{"formula": "(101) face of alpha-cristobalite SiO2 carrying 4.9 hydroxyls per square nanometre as single silanols", "case": "C atom (in C8H19HfN2O2; bonded to 2 O and C) of the adsorbed product of the step O-Hf(NEtMe)3* + AcOH → O-Hf(NEtMe)2(OAc)* + HNEtMe (earlier: Hf(NEtMe)4 binds at O-H and loses NEtMe as HNEtMe), 0.61 nm⁻² coverage", "xc": "r2SCAN ΔSCF on r2SCAN+rVV10 geometries", "remark": "its lab check passed, but had no case like this; the product may have lower forms; less sure, as electrons probably drifted into a level that the hole pulls down", "C 1s BE (vs. E_vac of the adsorbate-free surface, one-point calibration to experiment) [eV]": 294.00}